* CdPb2S3 [Immm, No. 71]: HSE06 (remark: doubtful) conduction-band effective mass 0.21 m_e